Simulation summary

C36H12F4N4 (P-1, No. 2) | r2SCAN+rVV10 | effective mass of electrons along the crystallographic a axis 0.89 mₑ | electron m* at 3° relative to the a–b plane normal 17 mₑ
Sc2MgIr4In (P4/mmm, No. 123) | r²SCAN | unscreened intraband plasma energy 5.31 eV | lowest-energy plasmon 13.24 eV | −ε1/ε2 at 633 nm 0.49 | solar absorptivity of the opaque material 41 % | VLT (10 nm film) 33 % | energy width ΔE of the hyperbolic window 0.00 eV
Ag5SbO4 (C2/m, No. 12) | r²SCAN | electronic density of states at the Fermi level N(EF) 0.12 per eV per atom
Ac2Al2Ge (Cmcm, No. 63) | r²SCAN | volume 28.4 Å3/atom
Ca2PtGa (P21/m, No. 11) | r²SCAN | total magnetic moment per atom 0.06 μ_B/atom
LaRh2Al2 (P4/nmm, No. 129) | r²SCAN | ε″ (interband, 3 eV) 13 | ε″ (interband, 5 eV) 5.8
Rh12IrPt3 (P4/mmm, No. 123) | r²SCAN | ε″ (interband, 0.5 eV) 120 | ε″ (interband, 0.75 eV) 72 | ε″ (interband, 1 eV) 58 | ε″ (interband, 1.25 eV) 50 | ε″ (interband, 1.5 eV) 44 | ε″ (interband, 2 eV) 29
BiAlO3 (R-3, No. 148) | r2SCAN+rVV10 | energy offset between the first and second valence bands 0.39 eV